Simulation summary

α-cristobalite SiO2(101) slab bearing 4.9 single silanols (≡Si-OH) per square nanometer of surface, band of the O-H stretch of weakly hydrogen-bonded OH bonded to Si (the higher in wavenumber of 2 such; 2 modes per cell) at the reacting site before the step O-HfCl3* + N2H4 → O-HfCl2(NHNH2)* + HCl (earlier: HfCl4 binds at O-H and loses Cl as HCl), computational cell 1.6 nm² in area by rev-vdW-DF2 (remark: not checked against measurements) -> out-of-plane IR intensity per cell 77 km/mol
Si(001)-(2×1) surface covered with adsorbed hydrogen, band of the Si-H stretch of SiH bonded to three Si (2 modes per cell) at the reacting site after the step H* + H* → H2(g) (with one atom from each of two neighbouring top atoms that aren't dimerised (SiH-H and SiH-H); each site atom also has an outer H), computational cell 2.4 nm² in area by DFT (PBEsol) (remark: not checked against measurements; the product may have lower forms) -> out-of-plane IR intensity per cell 27 km/mol
(0001)-oriented α-Al2O3 with a hydroxylated surface (15.3 bridging OH sites/nm²), band of the symmetric Si-H stretch of SiH3 bonded to O (one mode per cell) at the reacting site after the step O-H* + SiH3(NSi2H6) → O-SiH3* + disilazane, computational cell 1.4 nm² in area by DFT (PBEsol) (remark: not checked against measurements; the product may have lower forms; rough, from few k-points) -> in-plane IR intensity per cell (x + y) 74 km/mol
NH2/NH-terminated β-Si3N4(0001) (6.0 NH2 nm⁻², 6.0 NH nm⁻²), band of the symmetric N-H stretch of weakly hydrogen-bonded NH2 bonded to Si (one mode per cell) at the reacting site after the step N-H* + SiMe2(NMe2)2 → N-SiMe(NMe2)2* + CH4, computational cell 1.5 nm² in area by rev-vdW-DF2 (remark: not checked against measurements; the product may have lower forms) -> out-of-plane IR intensity per cell 24 km/mol